Relaxed structures from a DFT study of Al on In's site at the P core of the 30° Shockley partial in InP (F-43m)

They can include metastable forms and reference structures, such as a clean host or a free molecule. Learned potentials proposed many of the starting structures, and made any amorphous part.

The defect in the dipole's cell (AlIn287P288), relaxed in r2SCAN:
576
Lattice="22.3452 -20.4671 0.9988 21.172 20.4671 -0.9253 0 0 16.707" pbc="T T T"
P 13.006 9.781 -0.403
In 27.549 7.218 -0.255
P 27.514 9.776 -0.255
In 15.434 10.627 -0.273
In 29.908 10.644 -0.339
P 17.893 6.387 -0.227
P 25.142 6.373 -0.196
In 20.313 7.227 -0.191
P 20.284 9.782 -0.206
In 22.698 10.628 -0.201
P 15.467 13.189 -0.248
P 22.701 13.185 -0.161
In 17.891 14.041 -0.17
In 25.108 14.036 -0.196
In 25.218 3.817 -0.136
P 17.967 16.599 -0.076
P 25.136 16.592 -0.111
In 20.39 17.469 -0.054
In 15.83 0.444 0.049
In 22.936 0.413 0.021
In 27.996 -2.981 0.233
P 13.467 -0.428 0.248
In 13.538 -2.999 0.312
P 30.53 -7.233 0.392
P 32.976 -3.743 0.368
In 11.176 -6.562 0.489
In 32.95 -6.323 0.484
P 11.227 -4.044 0.505
P 8.738 -7.28 0.622
In 6.352 -3.008 0.741
In 35.417 -2.927 0.85
P 6.424 -0.446 0.891
In 4.085 0.466 1.005
P 42.967 -0.44 1.103
In 40.571 0.425 1.169
P 4.414 3.003 1.249
P 35.621 -0.395 1.281
In 6.864 3.832 1.309
P 6.925 6.388 1.424
In 35.926 3.886 1.519
P 35.969 6.438 1.559
In 9.366 7.196 1.62
P 10.074 -0.59 1.651
P 11.905 2.766 1.736
P 33.521 3.127 1.69
In 31.145 7.286 1.703
P 31.13 9.833 1.732
In 11.796 10.67 1.665
In 14.283 3.784 1.849
P 14.232 6.348 1.765
P 28.762 6.385 1.827
P 16.649 9.773 1.824
In 26.315 10.63 1.84
In 28.826 3.824 1.888
P 21.525 6.377 1.904
In 16.657 7.211 1.851
In 23.937 7.224 1.893
P 23.906 9.781 1.884
In 19.069 10.626 1.881
P 19.091 13.186 1.921
P 26.313 13.189 1.877
In 21.505 14.042 1.937
P 31.263 -0.455 1.978
P 19.183 2.976 1.953
P 26.426 2.968 1.957
In 21.596 3.822 1.968
P 21.568 16.601 2.031
In 23.979 17.468 2.004
P 24.171 -0.442 2.108
Al 12.206 0.395 2.079
In 19.344 0.427 2.132
In 26.573 0.413 2.07
P 16.944 -0.428 2.18
P 19.532 -17.481 2.299
In 21.938 -16.619 2.252
P 22.006 -14.06 2.337
In 24.422 -13.211 2.343
In 21.994 -6.392 2.339
P 21.927 -3.837 2.261
In 17.102 -2.98 2.296
In 24.341 -2.993 2.269
In 33.508 0.659 2.333
In 17.199 -13.19 2.399
P 24.445 -10.651 2.372
P 17.2 -10.635 2.427
In 19.609 -9.793 2.376
In 26.866 -9.808 2.418
P 19.582 -7.237 2.357
P 26.856 -7.249 2.385
In 14.75 -6.401 2.448
P 14.708 -3.844 2.406
P 29.232 -3.841 2.356
In 31.652 -2.952 2.393
In 29.279 -6.398 2.46
In 9.98 -3.072 2.487
P 31.73 -10.694 2.562
In 12.374 -9.818 2.568
P 12.356 -7.267 2.611
P 34.164 -7.222 2.6
In 7.541 -6.424 2.719
In 36.598 -6.4 2.828
P 7.577 -3.868 2.778
In 7.869 0.43 2.813
P 36.66 -3.841 2.92
In 39.107 -3.008 3.019
P 2.982 -0.44 3.104
P 39.373 -0.459 3.239
In 0.592 0.436 3.163
In 36.981 0.374 3.351
P 8.143 2.931 3.381
P 37.099 2.959 3.572
In 10.613 3.686 3.736
P 10.595 6.277 3.72
In 34.773 7.269 3.666
In 32.379 3.985 3.806
P 32.344 6.515 3.796
In 13.002 7.205 3.832
P 13.006 9.779 3.771
In 29.925 10.659 3.832
In 27.556 7.236 3.917
P 27.524 9.793 3.919
In 15.431 10.633 3.902
P 15.456 13.197 3.929
P 15.527 2.97 3.973
P 30.035 2.966 3.964
In 17.953 3.815 4.027
In 25.217 3.821 4.037
P 17.886 6.372 3.951
P 25.151 6.378 3.978
In 20.306 7.221 3.986
P 20.286 9.779 3.97
In 22.701 10.632 3.975
P 22.716 13.192 4.014
In 17.881 14.041 4.011
In 25.126 14.052 3.979
In 30.121 0.386 4.106
P 22.814 2.97 4.063
P 17.945 16.598 4.114
P 25.195 16.614 4.062
In 20.366 17.464 4.127
P 27.73 -0.453 4.196
P 13.126 -0.386 4.205
P 20.576 -0.438 4.205
In 15.607 0.423 4.198
In 22.972 0.418 4.188
P 23.134 -17.473 4.338
In 25.555 -16.612 4.344
In 20.718 -2.989 4.344
In 18.318 -16.627 4.397
P 25.63 -14.055 4.436
In 20.796 -13.208 4.431
P 23.206 -7.243 4.435
In 18.377 -6.393 4.449
P 18.316 -3.839 4.379
P 25.562 -3.847 4.377
In 27.983 -2.996 4.418
In 13.457 -2.942 4.442
P 18.388 -14.063 4.474
In 28.055 -13.21 4.502
P 20.812 -10.648 4.463
P 28.092 -10.648 4.518
In 16 -9.796 4.528
In 23.226 -9.801 4.457
P 15.973 -7.243 4.519
In 25.627 -6.403 4.462
P 32.991 -3.731 4.542
P 13.601 -10.654 4.623
In 30.522 -9.801 4.63
P 30.534 -7.227 4.568
In 11.115 -6.356 4.673
In 32.954 -6.315 4.659
P 11.058 -3.764 4.694
P 8.734 -7.253 4.798
In 6.438 -2.994 4.907
In 35.458 -2.97 5.02
P 6.749 -0.436 4.996
In 4.301 0.428 5.137
In 33.594 0.652 5.132
P 42.886 -0.443 5.293
In 40.496 0.429 5.373
P 4.451 2.982 5.414
P 35.842 -0.471 5.484
In 6.889 3.816 5.467
P 6.937 6.377 5.584
In 35.953 3.895 5.678
P 35.977 6.445 5.742
In 9.373 7.189 5.778
In 11.796 10.67 5.838
P 11.844 2.892 5.932
P 33.565 3.104 5.863
P 14.231 6.361 5.946
In 31.139 7.298 5.902
P 31.127 9.842 5.913
In 14.277 3.798 6.035
In 28.814 3.83 6.03
P 28.756 6.39 6
In 16.659 7.217 6.026
P 16.65 9.778 5.997
In 26.309 10.619 6.016
P 19.187 2.974 6.127
P 26.417 2.968 6.13
In 21.6 3.819 6.143
P 21.525 6.374 6.078
In 23.937 7.218 6.066
P 23.901 9.775 6.059
In 19.072 10.627 6.056
P 19.096 13.185 6.092
P 26.298 13.174 6.06
In 21.51 14.044 6.107
P 31.469 -0.383 6.181
P 21.577 16.603 6.194
In 23.986 17.478 6.159
P 16.932 -0.431 6.25
P 24.144 -0.447 6.301
In 19.337 0.423 6.255
In 26.536 0.414 6.271
In 21.924 -16.615 6.431
P 21.922 -3.839 6.448
In 17.09 -2.981 6.447
P 19.514 -17.479 6.477
P 22.001 -14.057 6.514
In 24.415 -13.199 6.521
P 24.446 -10.642 6.549
P 19.579 -7.235 6.543
In 21.992 -6.394 6.521
P 14.691 -3.832 6.508
P 29.259 -3.818 6.529
In 24.336 -2.996 6.451
In 12.098 0.395 6.496
In 17.206 -13.187 6.576
P 17.201 -10.632 6.613
In 19.61 -9.791 6.558
In 26.869 -9.798 6.597
P 26.866 -7.237 6.562
In 14.75 -6.392 6.595
In 29.292 -6.381 6.636
In 31.682 -2.908 6.569
P 31.733 -10.7 6.732
In 12.374 -9.823 6.703
P 12.358 -7.273 6.699
P 34.162 -7.222 6.776
In 7.525 -6.452 6.907
In 9.922 -3.101 6.92
In 36.596 -6.403 7.017
P 7.525 -3.905 6.999
P 36.648 -3.846 7.127
In 39.087 -2.993 7.208
P 3.012 -0.426 7.191
In 7.682 0.445 7.234
In 0.614 0.436 7.279
P 39.314 -0.441 7.463
In 36.921 0.453 7.606
P 8.093 2.964 7.585
P 9.934 -0.627 7.73
P 37.1 3.009 7.763
In 34.76 7.283 7.842
In 10.562 3.742 7.949
P 10.578 6.32 7.909
P 13.007 9.79 7.948
In 32.365 3.903 7.954
P 32.352 6.458 7.962
In 12.998 7.218 8.011
In 29.907 10.641 8.014
P 15.555 2.977 8.144
P 29.998 3 8.129
P 17.895 6.389 8.127
In 27.548 7.216 8.098
P 20.285 9.782 8.147
P 27.512 9.773 8.098
In 15.436 10.632 8.079
P 15.468 13.193 8.105
In 30.176 0.451 8.211
P 22.809 2.966 8.244
In 17.968 3.837 8.198
In 25.216 3.815 8.218
P 25.141 6.371 8.158
In 20.314 7.227 8.162
In 22.698 10.628 8.152
P 22.699 13.185 8.192
In 17.892 14.043 8.183
In 25.105 14.035 8.157
P 25.131 16.59 8.242
P 27.781 -0.437 8.344
P 17.967 16.601 8.277
In 20.391 17.47 8.3
P 20.517 -0.431 8.382
In 15.849 0.441 8.374
In 22.927 0.411 8.371
P 23.142 -17.474 8.503
In 25.564 -16.614 8.501
In 20.694 -2.983 8.52
P 13.508 -0.475 8.451
In 18.33 -16.616 8.584
P 25.635 -14.057 8.6
In 20.8 -13.204 8.612
P 20.818 -10.645 8.642
In 23.231 -9.797 8.637
P 23.214 -7.24 8.613
In 18.357 -6.385 8.626
In 25.633 -6.395 8.638
P 18.284 -3.827 8.552
P 25.575 -3.839 8.552
In 13.544 -3.029 8.635
In 27.996 -2.982 8.588
P 18.392 -14.055 8.656
In 28.064 -13.223 8.668
P 28.094 -10.658 8.691
In 15.981 -9.785 8.703
P 15.946 -7.225 8.693
P 30.531 -7.234 8.743
P 32.977 -3.743 8.721
P 13.573 -10.626 8.801
In 30.522 -9.809 8.801
In 11.175 -6.567 8.839
In 32.95 -6.323 8.836
P 11.225 -4.051 8.849
P 8.736 -7.283 8.975
In 6.346 -3.006 9.094
In 35.418 -2.927 9.203
P 6.396 -0.443 9.232
In 4.063 0.469 9.352
P 42.968 -0.439 9.457
In 40.572 0.425 9.523
P 35.622 -0.395 9.635
P 4.41 3.004 9.603
In 6.862 3.834 9.663
P 6.924 6.39 9.777
In 35.927 3.887 9.873
P 35.969 6.44 9.913
P 9.979 -0.636 9.975
P 33.522 3.127 10.044
In 9.363 7.205 9.972
In 11.797 10.674 10.018
P 11.896 2.923 10.076
P 14.246 6.385 10.118
In 31.145 7.286 10.057
P 31.129 9.833 10.085
In 14.305 3.829 10.199
In 28.825 3.823 10.242
P 28.761 6.384 10.181
In 16.671 7.23 10.205
In 23.936 7.222 10.247
P 16.655 9.788 10.178
P 23.904 9.778 10.237
In 19.075 10.633 10.235
In 26.312 10.625 10.193
P 26.306 13.182 10.23
P 31.264 -0.455 10.331
P 19.182 2.976 10.307
P 26.425 2.967 10.31
In 21.595 3.821 10.322
P 21.524 6.376 10.257
P 19.093 13.192 10.274
In 21.508 14.045 10.291
In 26.568 0.412 10.423
P 21.569 16.603 10.385
In 23.979 17.469 10.357
P 16.935 -0.425 10.529
P 24.164 -0.442 10.46
In 12.248 0.41 10.479
In 19.338 0.426 10.482
In 21.939 -16.618 10.606
P 21.921 -3.835 10.614
In 17.096 -2.978 10.649
In 24.336 -2.993 10.622
P 19.532 -17.481 10.653
P 22.008 -14.06 10.69
In 24.423 -13.211 10.696
P 24.446 -10.652 10.726
In 19.607 -9.79 10.73
P 19.577 -7.233 10.71
P 26.857 -7.249 10.738
In 21.991 -6.39 10.692
P 29.233 -3.843 10.709
In 31.653 -2.953 10.746
In 33.509 0.66 10.686
In 17.198 -13.186 10.753
P 17.196 -10.629 10.781
In 26.868 -9.808 10.771
In 14.747 -6.397 10.8
In 29.281 -6.401 10.813
P 14.7 -3.839 10.756
In 9.963 -3.099 10.831
P 31.73 -10.687 10.916
In 12.373 -9.817 10.922
P 12.354 -7.266 10.965
P 34.165 -7.218 10.953
In 7.533 -6.436 11.072
P 7.561 -3.884 11.131
In 36.6 -6.398 11.181
In 7.832 0.43 11.159
P 36.661 -3.839 11.273
In 39.108 -3.007 11.372
P 2.981 -0.438 11.461
In 0.591 0.436 11.519
P 39.375 -0.458 11.593
In 36.982 0.374 11.705
P 8.14 2.929 11.734
P 37.1 2.96 11.926
In 34.773 7.271 12.02
In 10.597 3.724 12.106
P 10.588 6.307 12.084
P 32.344 6.515 12.15
P 13.007 9.787 12.127
In 32.379 3.986 12.16
In 13.003 7.215 12.189
In 29.925 10.658 12.186
P 15.527 2.973 12.323
P 30.035 2.966 12.317
P 17.889 6.376 12.305
P 25.15 6.378 12.333
In 20.308 7.223 12.341
In 27.555 7.235 12.271
P 20.287 9.781 12.324
P 27.524 9.792 12.273
In 15.432 10.638 12.256
In 22.702 10.633 12.329
P 15.457 13.201 12.283
In 25.126 14.051 12.334
P 22.812 2.969 12.417
In 17.954 3.819 12.38
In 25.216 3.82 12.391
P 22.716 13.193 12.368
In 17.882 14.043 12.365
P 25.195 16.614 12.417
P 27.728 -0.454 12.548
In 22.964 0.417 12.542
In 30.12 0.386 12.458
P 17.947 16.6 12.468
In 20.367 17.465 12.482
P 20.566 -0.436 12.562
In 15.657 0.428 12.586
P 23.134 -17.473 12.692
In 25.555 -16.612 12.698
P 18.31 -3.836 12.733
P 25.561 -3.847 12.729
In 20.713 -2.987 12.698
P 13.219 -0.429 12.723
In 18.318 -16.626 12.75
P 18.388 -14.062 12.827
P 25.631 -14.055 12.79
In 20.796 -13.208 12.784
P 20.811 -10.647 12.815
In 23.226 -9.8 12.81
P 23.206 -7.242 12.787
In 18.372 -6.39 12.803
In 25.626 -6.403 12.815
In 13.473 -2.98 12.827
In 27.982 -2.997 12.771
In 28.057 -13.21 12.858
P 28.093 -10.648 12.872
In 15.997 -9.789 12.883
P 15.966 -7.234 12.877
P 30.535 -7.228 12.923
P 32.991 -3.731 12.896
P 13.6 -10.652 12.978
In 30.523 -9.802 12.987
In 11.112 -6.354 13.027
In 32.954 -6.315 13.013
P 11.056 -3.761 13.045
P 8.732 -7.255 13.151
In 6.438 -2.998 13.262
In 35.458 -2.97 13.374
P 6.752 -0.439 13.358
In 4.304 0.427 13.496
In 33.594 0.652 13.485
P 42.89 -0.442 13.651
In 40.498 0.429 13.728
P 35.842 -0.471 13.838
P 4.452 2.982 13.769
In 6.89 3.815 13.821
P 6.937 6.376 13.942
In 35.953 3.895 14.032
P 35.977 6.445 14.095
P 33.565 3.104 14.216
In 9.372 7.19 14.15
In 11.796 10.67 14.196
P 11.848 2.886 14.286
P 14.231 6.362 14.299
In 31.139 7.298 14.256
P 31.127 9.843 14.268
In 14.277 3.798 14.387
In 28.814 3.83 14.384
P 21.525 6.375 14.433
P 28.756 6.39 14.354
In 16.659 7.218 14.38
In 23.938 7.22 14.421
P 16.65 9.778 14.351
P 23.903 9.776 14.414
In 19.072 10.627 14.409
In 26.311 10.621 14.37
P 19.096 13.186 14.446
P 26.301 13.176 14.414
P 31.469 -0.383 14.533
P 19.187 2.975 14.481
P 26.417 2.968 14.484
In 21.6 3.819 14.497
In 21.511 14.045 14.462
P 21.579 16.604 14.549
In 23.989 17.478 14.514
P 16.942 -0.433 14.646
In 19.344 0.424 14.626
In 26.535 0.414 14.623
P 24.143 -0.446 14.652
P 19.514 -17.479 14.83
In 21.924 -16.615 14.785
P 21.922 -3.839 14.8
In 17.094 -2.985 14.809
In 24.335 -2.996 14.804
P 22.001 -14.057 14.867
In 17.206 -13.186 14.928
In 24.415 -13.2 14.875
P 24.446 -10.642 14.902
In 19.61 -9.791 14.91
P 19.579 -7.235 14.895
P 26.866 -7.237 14.914
In 21.991 -6.394 14.873
P 14.695 -3.832 14.902
P 29.259 -3.818 14.882
In 31.682 -2.908 14.922
In 12.117 0.407 14.936
P 17.201 -10.631 14.965
In 26.869 -9.798 14.951
In 14.75 -6.392 14.966
In 29.291 -6.381 14.99
P 31.733 -10.699 15.094
In 12.374 -9.82 15.058
P 12.356 -7.269 15.055
P 34.162 -7.222 15.131
In 7.529 -6.448 15.261
In 9.933 -3.093 15.281
In 36.596 -6.403 15.372
P 7.534 -3.9 15.353
P 36.648 -3.846 15.482
In 39.087 -2.994 15.562
P 3.022 -0.427 15.553
In 0.622 0.435 15.637
In 7.696 0.445 15.594
P 39.314 -0.441 15.816
P 8.099 2.963 15.94
In 36.921 0.453 15.959
P 9.955 -0.616 16.109
P 37.1 3.009 16.116
In 34.76 7.282 16.195
In 10.579 3.705 16.325
In 32.365 3.903 16.307
P 10.582 6.292 16.273
P 32.352 6.458 16.315
In 12.996 7.207 16.369
P 15.555 2.977 16.496
P 29.998 3 16.482
In 30.176 0.452 16.563
P 22.81 2.966 16.597
In 17.967 3.836 16.552
P 20.529 -0.433 16.744
P 27.782 -0.436 16.695
P 23.143 -17.475 16.857
In 18.33 -16.617 16.937
In 25.565 -16.616 16.856
P 18.293 -3.832 16.91
P 25.575 -3.839 16.904
In 20.7 -2.985 16.875
P 18.392 -14.056 17.007
P 25.634 -14.058 16.955
In 20.8 -13.204 16.964
In 28.062 -13.223 17.024
P 28.093 -10.658 17.045
P 20.818 -10.646 16.994
In 23.231 -9.797 16.99
P 23.214 -7.24 16.965
In 18.362 -6.389 16.981
In 25.633 -6.395 16.991
In 15.983 -9.791 17.058
P 15.952 -7.232 17.053
P 13.573 -10.627 17.154
In 30.52 -9.807 17.16
